First-principles data

When Ni2Hf3Si3 in Cmcm, No. 63 is calculated with LDA, the mean density of states in a window of roughly ±0.4 eV centred on E_F is 0.506 states/eV per atom.
We ran r2SCAN on a vanadium atom occupying a Ti lattice site (20-fold site) in TiBe3 in R-3m, No. 166 (with 11.1% vanadium) and found that its mean density of states in a window of roughly ±0.4 eV centred on E_F is 0.330 states/eV per atom, its spin polarization near the Fermi level is -0.97 %, its net μ_spin per cell is 9.326 μ_B and its maximum local spin moment is 1.279 μ_B.
When B substituting for C (site 1 of 2) in Zr5Al2C3 in R-3m (1 in 9) is calculated with r2SCAN, the mean density of states in a window of roughly ±0.4 eV centred on E_F is 0.333 states/eV per atom.
When ReW2TaSe8 in Pmm2, No. 25 is calculated with PBE+D3(BJ), the mean density of states in a window of roughly ±0.4 eV centred on E_F is 0.368 states/eV per atom, the spin polarization near the Fermi level is 2.88 % and the maximum local spin moment is 0.142 μ_B.
We ran r2SCAN+SOC on neutral V_Cu in Al4CuPt3 in R3, No. 146 (calculated in a cell of 32 atoms) (remark: doubtful) and found that its mean density of states in a window of roughly ±0.4 eV centred on E_F is 0.182 states/eV per atom.
We ran PBE on Au_Cd in hcp Cd (1/36 substitution) and found that its mean density of states in a window of roughly ±0.4 eV centred on E_F is 0.250 states/eV per atom.
When a neutral Co vacancy in CoNiGe2 in Pmn21 (32-atom cell) is calculated with PBE, the mean density of states in a window of roughly ±0.4 eV centred on E_F is 0.428 states/eV per atom.
We ran r2SCAN on neutral V_O in rutile-type CrO2 (calculated in a cell of 24 atoms) and found that its mean density of states in a window of roughly ±0.4 eV centred on E_F is 0.304 states/eV per atom, its spin polarization near the Fermi level is 100 %, its net μ_spin per cell is 18 μ_B and its maximum local spin moment is 2.498 μ_B.